r2SCAN run on GaPd2Sb (space group Pmn21, orthorhombic), (100) face, 3.7 Å thick (remark: doubtful: it includes the strain energy of another functional's geometry) finished: surface energy = 0.9 J m⁻²
PET-OMat-S (machine-learned potential) run on CoAl6 (space group Immm), (010) surface, 3.8 Å film finished: surface energy = 1.0 J m⁻²